- triclinic Sn2Na2O3 (P1, #1): r²SCAN ρ 4.43 g/cm^3, energy relative to the most stable decomposition products 112 meV per atom, E_coh 3.99 eV per atom
- orthorhombic SrSiN2 (Cmce, #64): r²SCAN ρ 4.35 g/cm^3, E_coh 5.40 eV per atom
- orthorhombic AuRb2BrF8 (Immm, #71): r2SCAN+rVV10 ρ 5.04 g/cm^3, energy relative to the most stable decomposition products -4 meV per atom, E_coh 3.05 eV per atom
- PtSnTe (Pca21): r2SCAN+rVV10 ρ 10.59 g/cm^3, energy relative to the most stable decomposition products -100 meV per atom, E_coh 4.61 eV per atom
- orthorhombic Ga3Ca4Si5 (Fmm2, #42): r²SCAN ρ 3.35 g/cm^3, E_coh 3.83 eV per atom, DOS at the Fermi level 0.322 per eV per atom
- tetragonal PbI4 (I-42m, #121): optB86b-vdW ρ 5.41 g/cm^3, energy relative to the most stable decomposition products 234 meV per atom
- Rb2(NO2)(OH)·H2O (Pm): r2SCAN+rVV10 ρ 2.92 g/cm^3, energy relative to the most stable decomposition products 59 meV per atom, E_coh 3.66 eV per atom
- monoclinic LuK2SbSe4 (P2/m, #10): r2SCAN+rVV10 ρ 5.10 g/cm^3, energy relative to the most stable decomposition products 11 meV per atom, E_coh 3.90 eV per atom
- orthorhombic CuAgS (Cmme, #67): r²SCAN ρ 5.55 g/cm^3, energy relative to the most stable decomposition products 32 meV per atom, E_coh 3.40 eV per atom; vs measured: CuAgS (stromeyerite, Cmcm): density 6.26 g/cm³ (from X-ray cell)
- tetragonal CdCaSb2 (P4/nmm, #129): r2SCAN+rVV10 ρ 6.06 g/cm^3, energy relative to the most stable decomposition products 21 meV per atom, E_coh 2.90 eV per atom, DOS at the Fermi level 0.19 per eV per atom
- monoclinic Zn2S2O4 (C2/m, #12): r²SCAN ρ 3.54 g/cm^3, E_coh 3.89 eV per atom
- NaBiO2 (C2/c): r2SCAN+rVV10 ρ 7.25 g/cm^3, energy relative to the most stable decomposition products -34 meV per atom, E_coh 3.87 eV per atom
- triclinic MoTe4I (P-1, #2): rev-vdW-DF2 ρ 6.28 g/cm^3, energy relative to the most stable decomposition products -22 meV per atom
- tetragonal Mo2Se (P4/nmm, #129): r2SCAN+rVV10 ρ 8.56 g/cm^3, energy relative to the most stable decomposition products 240 meV per atom, E_coh 5.04 eV per atom, DOS at the Fermi level 0.64 per eV per atom
- YTe (P-6m2): r2SCAN+rVV10 ρ 6.14 g/cm^3, energy relative to the most stable decomposition products 9 meV per atom, E_coh 4.99 eV per atom, DOS at the Fermi level 0.28 per eV per atom
- monoclinic RbTeO2F (Cm, #8): r²SCAN ρ 4.44 g/cm^3, energy relative to the most stable decomposition products 93 meV per atom, E_coh 3.64 eV per atom
- tetragonal Cd2AuPtLa (I4mm, #107): r²SCAN ρ 11.04 g/cm^3, E_coh 3.74 eV per atom, DOS at the Fermi level 0.515 per eV per atom
- cubic In2S3 (Ia-3, #206): r2SCAN+rVV10 ρ 4.74 g/cm^3, energy relative to the most stable decomposition products 49 meV per atom, E_coh 3.63 eV per atom; vs measured: In2S3 (I41/amd): cohesive energy 3.45 eV per atom (heats of formation); In2S3 (β, I41/amd): density 4.63 g/cm³ (300 K)
- tetragonal Ag3Yb (I4/mmm, #139): GGA-PBE ρ 9.91 g/cm^3, energy relative to the most stable decomposition products 53 meV per atom, E_coh 2.52 eV per atom, DOS at the Fermi level 0.84 per eV per atom
- CoPS (Pmn21): r²SCAN ρ 5.02 g/cm^3, energy relative to the most stable decomposition products -90 meV per atom, E_coh 4.30 eV per atom; vs measured: CoPS (pyrite-type derivative): density 5.08 g/cm³ (298 K, tetragonal, X-ray density)
- orthorhombic NiMgB (Pnma, #62): r²SCAN ρ 4.49 g/cm^3, energy relative to the most stable decomposition products 87 meV per atom, E_coh 4.39 eV per atom, DOS at the Fermi level 0.32 per eV per atom
- tetragonal Li2S (P42/mnm, #136): r2SCAN+rVV10 ρ 1.42 g/cm^3, energy relative to the most stable decomposition products 122 meV per atom, E_coh 3.50 eV per atom; vs measured: Li2S (Fm-3m): density 1.66 g/cm³, cohesive energy 3.59 eV per atom (heats of formation)
- rhombohedral perovskite CuLaO3: r²SCAN ρ 7.24 g/cm^3, E_coh 5.54 eV per atom
- trigonal MgTl2Cl2 (P-3m1, #164): r2SCAN+rVV10 ρ 6.24 g/cm^3, energy relative to the most stable decomposition products 121 meV per atom, E_coh 3.05 eV per atom, DOS at the Fermi level 0.35 per eV per atom